hybrid DFT (HSE06) gives the (10-1) facet of monoclinic bismuth indium sulfide (BiIn3S6) (P21/m) (S-terminated, with S and In beneath, from the bulk band edges) an IP of 7.13 eV. hybrid DFT (HSE06) predicts that a (11-20)-oriented rhombohedral HgIn4P4S surface (R3m) (HgIn4P4S-terminated, with HgIn4P4S beneath, from the bulk band edges) has an IP of 5.69 eV. DFT (r2SCAN) predicts that a (100)-oriented alpha-F2HK surface (I4/mcm) (terminated by a half layer of KH, with F beneath, from the bulk band edges) has an IP of 7.83 eV. r2SCAN+U predicts that the (100) facet of tetragonal lithium iron fluoride (LiFe2F6) (P42nm) (terminated by 3 F, with LiFe2 beneath, from the bulk band edges) has an IP of 6.54 eV. r2SCAN+U gives the (10-11) surface of BaZnMnF6 (P312) (ending in F over F and Zn, from the bulk band edges) an IP of 6.01 eV. hybrid DFT (HSE06) predicts that a (0001)-oriented ilmenite-type CoO3Ti surface (Co-terminated, with 3 O beneath, from the bulk band edges) has an IP of 5.77 eV. hybrid DFT (HSE06) gives the (001) facet of monoclinic cesium aluminum arsenide (Cs3AlAs2) (P21/c) (Cs-terminated, with Cs and As beneath, from the bulk band edges) an IP of 2.28 eV. hybrid DFT (HSE06) gives a (101)-oriented triclinic AlBi2BrCl4Se2 surface (P-1) (terminated by a half layer of Br, with Cl beneath, from the bulk band edges) an IP of 6.93 eV.